First-principles data

pair of (001) TiN electrodes separated by amorphous HfO2 and amorphous SiO2 (stack enriched in O by 1.7 atoms/nm²), N atom (bonded to 1 H at 1.02 Å and 5 Ti at 2.13 to 2.29 Å; bonded to the added H; in the electrode's outer plane against the amorphous HfO2) at interstitial H (1.0 Å outside the electrode's outer plane against the amorphous HfO2) in a stack by r²SCAN ΔSCF (remark: atoms' shifts narrowly missed their lab check; one small model of the interface; the stack has a lower, rebuilt form) → N 1s core-electron binding energy (CEBE) from the Fermi level, with one-line calibration to experiment 397.37 eV, ΔEB(N 1s) relative to the electrode-interior average without the defect 0.19 eV
Ge4 S1 Se3 (No. 2), titanium interstitial (Ti_i), chemically ordered alloy, elemental reservoirs (Δμi = 0 for all species) by HSE06 (remark: a lower state may be missing; a hybrid suits this metal reservoir poorly; not checked against measurements) → formation energy (charge -1, Fermi level at VBM) 1.53 eV, formation energy (charge -2, Fermi level at VBM) 2.99 eV
hydrogen interstitial near the heterointerface of an amorphous La2O3 film on amorphous HfO2, d = 5.2 Å from interface 1 into a-HfO2, bonding: 1 O (q = +1), 3 Hf (q = -1) by HISS (remark: one site in one model; the H stays a proton, with its electrons on the stack's own atoms; the same calculation in HSE06 missed its lab check) → effective U for charge state 0 -3.81 eV
Mg1 O1 (No. 225), pair made of nitrogen on the oxygen site and titanium on the magnesium site (NO–TiMg), charge -1, spin 1, about C2 symmetry, nucleus: O with 6 Mg at 2.09 to 2.12 Å, 4.71 Å from the atom with the most spin, mean of 4 alike by r²SCAN on HSE06 geometries → quadrupolar coupling constant χ of oxygen-17 0.12 MHz, spin-up minus spin-down electron count in the atom's Voronoi cell 0.001 electrons